{"compound": "(0001)-oriented BiGaTeO6 surface", "space_group": "P312, #149", "method": "r²SCAN+rVV10", "surface energy γ [J/m2]": 0.95}
{"compound": "(110)-oriented ZnIn2GeN4 surface", "space_group": "I-42m, #121", "method": "DD-RSH-CAM, as a correction to r²SCAN+rVV10", "remark": "from the mean of two faces 0.9 eV apart", "DD-RSH-CAM ionization potential [eV]": 6.30, "E_vac − E_CBM (DD-RSH-CAM) [eV]": 4.60}
{"compound": "B1 lead monoselenide", "lab value": "smallest direct gap = 0.29 eV (rocksalt, 300 K, direct)", "method": "HSE06 hybrid DFT", "calculated direct gap E_g^dir [eV]": 0.72}
{"compound": "(11-1)-oriented BaZnVF7 surface", "space_group": "P2_1/c, #14", "method": "r²SCAN+rVV10", "surface energy γ [J/m2]": 0.64}
{"compound": "ordered Cd0.125Zn1.875SiO5", "space_group": "P1, #1", "method": "HSE06 hybrid DFT", "calculated band gap E_g [eV]": 4.24}
{"compound": "GdPtSn", "space_group": "P-62m, #189", "method": "r2SCAN meta-GGA", "rigidity modulus [GPa]": 57, "Young's modulus E [GPa]": 146}
{"compound": "Ba2Cu4ThO8", "space_group": "Cmmm, #65", "method": "r2SCAN meta-GGA", "net magnetization [μ_B/atom]": 0.00}
{"compound": "Y4HfN5", "space_group": "Immm, #71", "method": "r2SCAN meta-GGA", "elongation of the equilibrium crystal habit": 1.01, "flatness of the crystal's equilibrium form": 1.025, "average surface energy γ_avg of the Wulff particle [J/m2]": 1.20, "formation energy of a 5 nm nanoparticle [eV atom⁻¹]": -1.804, "particle sphericity from the Wulff construction": 0.81}
{"compound": "BaInAlTe4", "space_group": "I222, #23", "method": "r2SCAN meta-GGA", "heat of formation [eV atom⁻¹]": -1.02}
{"compound": "Cu3PS4 (copper(I) tetrathiophosphate)", "space_group": "Pmn2_1, #31", "method": "DD-RSH-CAM with spin-orbit coupling", "calculated E_g^dir − E_g (DD-RSH-CAM) [eV]": 0.16}
{"compound": "Sr4Sn4O11", "space_group": "P1, #1", "system": "H_i", "method": "the study of a defect (r²SCAN, against HSE06's band edges)", "energy of formation of the defect with the Fermi energy at the gap centre, in the growth limit that favours it [eV]": 0.63}
{"compound": "CNS2F5", "space_group": "P-1", "method": "r²SCAN+rVV10", "separation between the STH level and the top of the valence band [eV]": 1.00, "energy gain upon hole self-trapping [eV]": 0.43, "self-trapped hole (STH) migration energy [eV]": 0.186}
{"compound": "(130)-oriented Hf3GaN surface", "space_group": "Cmcm, #63", "method": "r2SCAN meta-GGA", "molecular H2 adsorption energy (DFT, r2SCAN) [eV]": -0.58}
{"compound": "Li3GdSb2", "space_group": "P-3m1, #164", "method": "r2SCAN meta-GGA", "K_0 [GPa]": 46}
{"compound": "Y3FeGe3", "space_group": "C2/m, #12", "method": "r2SCAN meta-GGA", "heat of formation [eV atom⁻¹]": -0.81}
{"compound": "(010)-oriented Ba2InSbSe5 surface", "space_group": "Cmc2_1, #36", "method": "HSE06, as a correction to r²SCAN+rVV10", "remark": "about 0.6 eV less on a face of like energy", "HSE06 E_vac − E_VBM at the most stable surface [eV]": 5.77, "HSE06 electron affinity [eV]": 4.30}
{"compound": "Sm2O2Se", "space_group": "P-3m1, #164", "method": "r²SCAN+rVV10", "rigidity modulus [GPa]": 63, "Young's modulus E [GPa]": 161}
{"compound": "(10-11)-oriented CaNd5In3 surface", "space_group": "P-62m, #189", "method": "r2SCAN meta-GGA", "E_vac − E_F [eV]": 3.11}
{"compound": "(0001)-oriented LaRh3PtB surface", "space_group": "P6/mmm, #191", "method": "RPBE", "ΔE_ads of undissociated O2 at the RPBE level [eV]": -1.97}
{"compound": "GePN3", "space_group": "Cc, #9", "method": "r2SCAN meta-GGA", "energy gain upon hole self-trapping [eV]": 0.33, "separation between the STH level and the top of the valence band [eV]": 1.21}
{"compound": "(100)-oriented Cu2HgGeSe2S2 surface", "space_group": "C2, #5", "method": "the study of adsorption in HSE06+D4 (starting from r²SCAN's structures)", "CO adsorption energy (HSE06+D4) [eV]": -0.54}
{"compound": "Zr8C4O3", "space_group": "C2/m", "method": "DFT (PBEsol)", "heat of formation [eV atom⁻¹]": -1.66}
{"compound": "In2TeSe4", "space_group": "C2/m", "method": "r²SCAN+rVV10", "volume [Å^3/atom]": 28.7}
{"compound": "PbBi3S6", "space_group": "Cmc2_1, #36", "method": "r²SCAN+rVV10", "volume [Å^3/atom]": 25.7}